Calculated properties

## periclase (magnesium oxide), titanium-scandium pair (Ti_Mg–Sc_Mg), charge 0, spin 3/2, about C2v symmetry, nucleus: Ti with 6 O at 2.17 to 2.23 Å, part of the defect and with the most spin
DD-PBE0 on HSE06 geometries results
Voronoi atomic spin population ρ: 1.976 electrons

## HBr adsorbed on bare zinc-blende ZnS(110), coverage 0.82 per nm², intact
r2SCAN+rVV10 results
remark: at best metastable, as a reacted form is lower in r2SCAN+rVV10
surface preparation energy (distortion to the adsorption geometry): 0.06 eV
deformation energy of the adsorbate: 0.00 eV
interaction energy of the deformed adsorbate and surface: -0.49 eV
nonlocal vdW term of the adsorption energy: -0.15 eV
ΔE_ZPE on adsorption: 0.03 eV
highest adsorbate harmonic frequency: 2577 cm^-1

## monoclinic HfO2 [P21/c], C on O's site next to Sc on Hf's site, charge +1, spin 1, on the O site with 3 Hf at a mean 2.08 Å, about C1 symmetry, nucleus: O with 4 Hf at 2.11 to 2.26 Å, 2.56 Å from the atom with the most spin
PBEsol on HSE06 geometries results
remark: the ground state is unsure; the sign means little, as η is near 1
¹⁷O nuclear quadrupole coupling e²Qq/h: -0.96 MHz

## diamond cubic silicon, zinc-selenium pair (Zn_Si–Se_Si), charge +1, spin 1/2, about Cs symmetry, nucleus: Zn with 3 Si at 2.33 to 2.40 Å and 1 Se at 2.62 Å, part of the defect, 2.4 Å from the atom with the most spin
PBEsol on HSE06 geometries results
remark: probably depends on the cell's size
Voronoi atomic spin population ρ: 0.074 electrons

## aqueous cleavage of the Si-O bond of Si(OH)3-OH by water (helped by NH4⁺), with 3 extra explicit water molecules and 1 M etchant, via an associative route
ωB97M-V/SMD//B3LYP-D4 results
remark: this method missed its lab check; the change with temperature is unreliable
Δ‡G at 80 °C (greatest increase from the reactants or any preceding local minimum): 103.6 kJ mol⁻¹
log10 of the pseudo-first-order Eyring rate constant per bond in s⁻¹ at 80 °C and 1 mol/L etchant: -2.5

## C (carbon) [Fd-3m], vacancy-aluminum pair (V_C–Al_C), spin magnetic moments of 2 and 1 μB in charge states -1 and -2, respectively
HISS results
remark: such values missed their lab check
E_rel (q = -1, from the q = -2 geometry): 0.15 eV
Huang–Rhys factor for lattice relaxation after the charge-state change -2 → -1, evaluated in charge state -1: 2.5
effective vibrational energy ħΩ of the charge -1 state along the -1/-2 configuration coordinate: 59 meV
E_rel (q = -2, from the q = -1 geometry): 0.26 eV
Huang–Rhys factor for lattice relaxation after the charge-state change -1 → -2, evaluated in charge state -2: 3.4
effective vibrational energy ħΩ of the charge -2 state along the -1/-2 configuration coordinate: 75 meV

## bixbyite In2O3 [Ia-3], Si on In's site next to Zn on In's site, charge 0, C1 symmetry, local vibrational mode: the highest of 4 found about its light atoms, mainly a stretch of O-Si
PBEsol at r2SCAN's lattice results
remark: its lab check passed, but had no case like this; the structure may be metastable in r2SCAN
harmonic frequency: 777 cm^-1

## vacant O site near the boundary between HfO2 and GaAs(110), in amorphous HfO2, 5.4 Å from interface 1, where the upper (110) face of GaAs meets HfO2, with 3 bonds to Hf
r²SCAN results
remark: one site in one model; a metastable level in HSE06; the glass itself may hold the carrier; not converged with the cell's size; a lower structure may be missing; the same calculation in HSE06 missed its lab check
Fermi level position above the GaAs VBM where the stable charge state changes between +2 and +1: 0.85 eV

## layered hexagonal (held flat) AlN with Mg on 8.33% of the cation sites and Zr on 8.33% of the cation sites, clamped to the wurtzite phase's (0001) plane at -2% biaxial strain, one quasi-random Al40Mg4Zr4N48 cell
r2SCAN+rVV10 results
remark: not checked against measurements
film energy relative to the wurtzite-type film: 473.3 meV per formula unit

## amorphous mixed oxide of indium, gallium and zinc in the atomic proportions 10:1:1, Zn atom (bonded to 5 O at 1.90 to 2.23 Å), quenched structure 5, no defects
HSE06 on r2SCAN geometries results
remark: such values missed their lab check; a learned potential made the glass
⁶⁷Zn C_Q: -19.6 MHz

## 3.0×10²¹ cm⁻³ Be-doped SiC (polytype 4H, P63mc, Si-site dopant fraction 6.25%), charge-neutral periodic doping, hexagonal site bonded to 4 carbon atoms, cell fixed to the undoped r2SCAN lattice, dopant site symmetry 3m, no spin-orbit interaction
TASK on r2SCAN geometries results
remark: not checked against measurements; another form is close in energy, and other methods may prefer it; its carriers are neither clearly free nor bound
ΔE_C on doping (host-core aligned): 0.277 eV
unfolded spectral weight of the conduction band minimum: 98 %
Be character at the bottom of the conduction band: 0.5 %
E_c(minority spin) − E_c(majority spin): 0.013 eV

## glassy CaMgSi2O6, one H2O molecule, at one cell's bottleneck, in a ring of 3 Mg, 2 Si and 5 O atoms, centred 1.52 Å from the nearest atom of the undisturbed glass, closest contact H to O 1.54 Å
r2SCAN+rVV10 results
remark: a learned potential made the glass; bonds of the glass change; for the intact gas, which may also react with the glass; one of the path's saddles is unconfirmed, so the barrier may be too low; a lower path may be missing
jump length across the barrier: 3.9 Å
max net atomic shift over the hop (glass atoms only): 0.7 Å
E_m of that single hop from its higher-energy site (coarser settings): 0.53 eV
single-hop migration barrier from the deeper site (coarser settings): 0.98 eV